First-principles data

gaseous GeMe2F2, name: difluorodimethylgermane / binary-encounter-Bethe (BEB) theory on Hartree-Fock orbitals with an ωB97M-V threshold (remark: not checked against measurements) / total electron-impact ionization cross section at 12 eV: 0.0665 Å² / total electron-impact ionization cross section at 15 eV: 0.386 Å² / total electron-impact ionization cross section at 20 eV: 2.05 Å² / total electron-impact ionization cross section at 30 eV: 5.36 Å² / total electron-impact ionization cross section at 50 eV: 8.56 Å² / total electron-impact ionization cross section at 70 eV: 9.58 Å²
otherwise H-covered Si(001)-2×1, with one C atom just under the site, reaction Si2H6(g) → SiH3* + SiH3* (dissociative adsorption) at the two atoms of one dimer (bare Si and bare Si), 2.36 nm² cell / HSE06-D3(BJ)//r2SCAN+rVV10 with a ωB97M-V cluster correction (remark: r2SCAN+rVV10 missed its lab check on barriers; a lower path may exist) / activation barrier (from the adsorbed state): 0.73 eV / transition-state energy (relative to the separated reactants): 0.11 eV / reverse barrier: 2.92 eV / overall barrier (largest rise from any state to a later one): 0.73 eV
the reaction IrF2* → IrF* + F* on Ir(111) / optB88-vdW//rev-vdW-DF2 (remark: the same calculation in rev-vdW-DF2 missed its lab check) / activation barrier from the adsorbed reactant: 0.13 eV
electron-induced dipolar dissociation of gaseous B(SH)₂ into B(SH)⁺ and SH⁻ / r2SCAN-D4//ωB97X-D3(BJ) (remark: not checked against measurements) / thermochemical threshold energy at 0 K: 10.40 eV